First-principles data

arsenic on the gallium site near the Al$_2$O$_3$/arsenic-terminated GaAs(001) interface, 5.2 Å into the GaAs from interface 2, the lower As-terminated (001) face of GaAs against Al2O3, at a site bonded to 4 As by r2SCAN meta-GGA (remark: one site in one model; the same calculation in HSE06 missed its lab check) -> +2/+1 trap level above the GaAs valence band edge 0.06 eV, +1/0 trap level above the GaAs valence band edge 0.39 eV
an O vacancy near the interface of HfO2 on Ga-terminated GaAs(001), 5.7 Å into the amorphous HfO2 from interface 2, the lower cation-terminated (001) face of GaAs against HfO2, at a site bonded to 3 Hf by HSE06 hybrid DFT (remark: one site in one model; one charge is only metastable; not converged with the cell's size; this method missed its lab check) -> +1/0 trap level above the GaAs valence band edge 2.85 eV, (+1/0) charge transition level below the CBM of GaAs -1.60 eV, E(+1/0) − E$_V$, with E$_V$ of amorphous HfO$_2$ 5.01 eV, trap depth below the conduction band of amorphous HfO$_2$, +1/0 transition 0.55 eV